compound; symmetry; system; theory; fractional four-phonon scattering rate Γ4/Γ_tot of heat-carrying phonons at 600 K from the HSE06 Boltzmann transport equation (BTE) [%]; phonon MFP at 50% of cumulative κL at 600 K from the HSE06 Boltzmann transport equation [nm]
V₂SiO₅; Fddd, No. 70; temperature: 600; HSE06; 10.2; 9.0